Zr4CoPt (space group I422), (100) surface, 13.0 Å film; PET-OMat-S (machine-learned potential); surface energy 1.6 J/m2